{"compound": "TiRh2S4", "space_group": "C2/m", "method": "r²SCAN", "nearest-neighbour Rh–S distance [Å]": 2.34, "nearest-neighbour Ti–S distance [Å]": 2.46}
{"compound": "Nb2Te6I", "space_group": "P21/c", "method": "r2SCAN+rVV10", "nearest-neighbour Nb–Te distance [Å]": 2.73, "shortest Te–Te bond length [Å]": 2.77, "nearest-neighbour Nb–I distance [Å]": 2.88}
{"compound": "Mn2HgKCl8", "space_group": "P-1", "method": "r2SCAN+U+rVV10", "nearest-neighbour Mn–Cl distance [Å]": 2.36, "nearest-neighbour Hg–Cl distance [Å]": 2.58, "nearest-neighbour K–Cl distance [Å]": 2.99}
{"compound": "Zn2Sb", "space_group": "C2/m", "method": "r²SCAN", "shortest Zn–Zn bond length [Å]": 2.52, "nearest-neighbour Zn–Sb distance [Å]": 2.75}
{"compound": "ScNaRbF5", "space_group": "C2/c", "method": "r²SCAN", "nearest-neighbour Sc–F distance [Å]": 2.01, "nearest-neighbour Na–F distance [Å]": 2.18, "nearest-neighbour Rb–F distance [Å]": 2.81}
{"compound": "Ag3Ca7N2", "space_group": "Cmmm", "method": "r²SCAN", "nearest-neighbour Ca–N distance [Å]": 2.33, "shortest Ag–Ag bond length [Å]": 3.05, "nearest-neighbour Ca–Ag distance [Å]": 3.25}
{"compound": "CuLi3B3O7", "space_group": "P-1", "method": "r²SCAN", "nearest-neighbour B–O distance [Å]": 1.34, "nearest-neighbour Cu–O distance [Å]": 1.91, "nearest-neighbour Li–O distance [Å]": 1.94}
{"compound": "Hg2ZnO2(SeO4)", "space_group": "P-1", "method": "r²SCAN", "nearest-neighbour Se–O distance [Å]": 1.63, "nearest-neighbour Hg–O distance [Å]": 2.02, "nearest-neighbour Zn–O distance [Å]": 2.07}